Computed values

| crystal | space group | case | theory | remark | result |
|---|---|---|---|---|---|
| BaCoSO | Cmcm | +2% biaxial strain in the (100) plane, other dimensions held | PET-OMat-S (machine-learned potential) | - | strain-induced change in total energy 6.903 meV/atom; mean in-plane normal stress in the tension-positive convention 2.592 GPa |
| LaYCo4P4 | C2/m, monoclinic | (001) in-plane biaxial strain of -1% | SevenNet-0 (machine-learned potential) | - | strain-induced change in total energy 1.817 meV/atom; mean in-plane normal stress in the tension-positive convention -2.021 GPa |
| Nb2O5 | Pbam | -0.5% uniaxial strain along [010] | DFT-PBEsol | - | strain-induced change in total energy 0.030 meV/atom; σ (uniaxial, tension positive) -0.123 GPa |
| GeSiS4 | I-4, tetragonal | +3% uniaxial strain parallel to [001] | PET-OMat-S (machine-learned potential) | - | strain-induced change in total energy 1.267 meV/atom; σ (uniaxial, tension positive) 0.554 GPa |
| rutile SnO2 | P4_2/mnm, tetragonal | (110) in-plane biaxial strain of -1% | r2SCAN+SOC | - | strain-induced change in total energy 4.279 meV/atom; mean in-plane normal stress in the tension-positive convention -5.794 GPa |
| NaAuF4 | I4/mcm, tetragonal | (110) in-plane biaxial strain of -1% | DFT-PBEsol | - | strain-induced change in total energy 0.665 meV/atom; mean in-plane normal stress in the tension-positive convention -0.816 GPa |
| L1₁-ordered PtCu | - | -2% uniaxial strain parallel to [0001] | MEAM (force field) | - | strain-induced change in total energy 2.347 meV/atom; σ (uniaxial, tension positive) -2.722 GPa |
| Zn4SSe2Te | I-4, tetragonal | +2.25% uniaxial strain parallel to [100] | Stillinger-Weber (force field) | - | strain-induced change in total energy 2.584 meV/atom; σ (uniaxial, tension positive) 1.579 GPa |
| plattnerite (PbO2) | - | +1.6% uniaxial deformation along [110], cell otherwise fixed | PET-OMat-S (machine-learned potential) | - | strain-induced change in total energy 2.591 meV/atom; σ (uniaxial, tension positive) 3.412 GPa |
| BiInGa2O6 | R3 | +3.6% shear strain between [1-100] and [0001] | CHGNet 0.3.0 (machine-learned potential) | - | strain-induced change in total energy 2.063 meV/atom; shear stress τ 1.458 GPa |
| CdZnS2 | P-4m2, tetragonal | (001) in-plane biaxial strain of -4.5% | Stillinger-Weber (force field) | - | strain-induced change in total energy 34.45 meV/atom; mean in-plane normal stress in the tension-positive convention -5.378 GPa |
| ScIn2AlO6 | Cm | +1% uniaxial strain along [100] | MACE-MPA-0 (machine-learned potential) | - | strain-induced change in total energy 0.470 meV/atom; σ (uniaxial, tension positive) 1.153 GPa |
| In2GaP2As | P3m1, trigonal | (10-10) in-plane biaxial strain of +3% | PET-OMAD-S (machine-learned potential) | - | strain-induced change in total energy 15.87 meV/atom; mean in-plane normal stress in the tension-positive convention 3.336 GPa |
| MgZn2O3 | P3m1, trigonal | (0001) in-plane biaxial strain of +0.75% | DFT-PBE | - | strain-induced change in total energy 0.936 meV/atom; mean in-plane normal stress in the tension-positive convention 1.782 GPa |
| HfSnSe2Te2 | - | free-standing 2D crystal, under an in-plane biaxial strain of -0.5% | MACE-MPA-0 (machine-learned potential) | - | strain-induced change in total energy 0.444 meV/atom; avg. in-plane σ_2D (tension > 0) -0.310 N/m |
| Mg2TiSiO6 | R3 | -1.6% biaxial strain in the (10-10) plane | rigid-ion Morse (force field) | - | strain-induced change in total energy 5.347 meV/atom; mean in-plane normal stress in the tension-positive convention -5.552 GPa |
| GaAl2PAs2 | I-4m2 | +1% biaxial strain in the (001) plane | DFT-PBE | - | strain-induced change in total energy 1.521 meV/atom; mean in-plane normal stress in the tension-positive convention 1.103 GPa |
| Zn2SeTe | R3m, rhombohedral | +2% uniaxial strain parallel to [0001] | RPBE | - | strain-induced change in total energy 2.504 meV/atom; σ (uniaxial, tension positive) 1.338 GPa |
| spinel CdIn2O4 | Fd-3m, cubic | (001) in-plane biaxial strain of +0.8% | DFT-PBE | - | strain-induced change in total energy 0.677 meV/atom; mean in-plane normal stress in the tension-positive convention 1.050 GPa |
| Sn2SSe3 | P3m1, trigonal | +2% biaxial strain in (0001), no Poisson relaxation | PET-OMat-S+D3(BJ) (machine-learned potential) | - | strain-induced change in total energy 8.304 meV/atom; mean in-plane normal stress in the tension-positive convention 2.538 GPa |
| In2S3 | R-3m, rhombohedral | (0001) in-plane biaxial strain of +1.5% | PBE+D3(BJ) | - | strain-induced change in total energy 4.169 meV/atom; mean in-plane normal stress in the tension-positive convention 2.017 GPa |
| ZrHf2NbN4 | Cmmm, orthorhombic | -1.2% uniaxial strain parallel to [010] | MACE-MPA-0 (machine-learned potential) | - | strain-induced change in total energy 2.402 meV/atom; σ (uniaxial, tension positive) -5.617 GPa |
| WMoS2Se2 | Pm, monoclinic | (001) in-plane biaxial strain of +2% | rev-vdW-DF2 | - | strain-induced change in total energy 11.04 meV/atom; mean in-plane normal stress in the tension-positive convention 4.589 GPa |
| EuBi3 | P4/mmm, tetragonal | +1.5% biaxial strain in (001), no Poisson relaxation | DFT-r2SCAN | doubtful: the k-mesh, or the interpolation on it, may be too coarse | strain-induced change in total energy 4.446 meV/atom; mean in-plane normal stress in the tension-positive convention 1.415 GPa |